First-principles data

According to DFT (r2SCAN), Co4Ti3Zn in R-3m has a lowest ω_opt(Γ) (< 0 if imaginary) of 150.2 cm⁻¹.

According to hybrid DFT (HSE06), In2Pt3Sr in P6/mmm (on the lattice of SrPt3Al2) has a lowest ω_opt(Γ) (< 0 if imaginary) of 15.38 cm⁻¹.

At the PET-OMat-S (machine-learned potential) level, Bi4Mg3ZnZr4 in I4mm shows a lowest ω_opt(Γ) (< 0 if imaginary) of 47.38 cm⁻¹.

According to PET-OMat-S (machine-learned potential), InLuN4Sc2 in Pmmm has a lowest ω_opt(Γ) (< 0 if imaginary) of 110.8 cm⁻¹, a direction-averaged lattice contribution to the thermal conductivity at 300 K of 9.055 W/m·K and an isotopically pure lattice thermal conductivity κ_pure at 300 K, averaged over x, y and z of 9.059 W/m·K.